First-principles data

With HSE, we obtain for cubic TiMnBa2O6 (space group Fm-3m) a largest sphere-integrated Mn moment magnitude of 2.67 Bohr magnetons. With HSE, we obtain for monoclinic Mn5CuCl12 (space group C2/m) a largest sphere-integrated Mn moment magnitude of 4.50 Bohr magnetons and a largest sphere-integrated Cu moment magnitude of 0.68 Bohr magnetons. With HSE, we obtain for orthorhombic KNiSO4F (space group Pna2_1) a largest sphere-integrated Ni moment magnitude of 1.74 Bohr magnetons. Calculations on monoclinic Cu6Cs7F19 (space group P2_1/c) with HSE yield a largest sphere-integrated Cu moment magnitude of 0.81 Bohr magnetons. Calculations on trigonal Ca2TlCs3Br9 (space group P-3m1) with HSE yield a largest sphere-integrated Tl moment magnitude of 0.29 Bohr magnetons. With HSE, we obtain for rhombohedral NiFrAsO4 (space group R-3) a largest sphere-integrated Ni moment magnitude of 1.73 Bohr magnetons. Calculations on tetragonal ULiCl4 (space group I4_1/a) with HSE yield a largest sphere-integrated U moment magnitude of 2.75 Bohr magnetons. Calculations on orthorhombic GaMnLaO5 (space group Pbam) with HSE yield a largest sphere-integrated Mn moment magnitude of 2.65 Bohr magnetons. With HSE, we obtain for Li6CoO4 (space group P42/nmc) a largest sphere-integrated Co moment magnitude of 2.48 Bohr magnetons. Calculations on trigonal BiCrP2O8 (space group P-3m1) with HSE yield a largest sphere-integrated Cr moment magnitude of 2.43 Bohr magnetons. Calculations on CuNiMnO4 (space group Imma) with HSE yield a largest sphere-integrated Mn moment magnitude of 2.71 Bohr magnetons, a largest sphere-integrated Ni moment magnitude of 1.66 Bohr magnetons and a largest sphere-integrated Cu moment magnitude of 0.70 Bohr magnetons. With HSE, we obtain for orthorhombic CrCuNa2F7 (space group Pnma) a largest sphere-integrated Cr moment magnitude of 2.42 Bohr magnetons and a largest sphere-integrated Cu moment magnitude of 0.83 Bohr magnetons.